{"compound": "MgSe", "space_group": "R3m", "method": "DFT (r2SCAN)", "remark": "without LO-TO splitting", "highest optical phonon frequency at Γ [cm-1]": 324}
{"compound": "InAlP2", "space_group": "I-42d, tetragonal", "method": "hybrid DFT (HSE06)", "remark": "without LO-TO splitting", "highest optical phonon frequency at Γ [cm-1]": 443}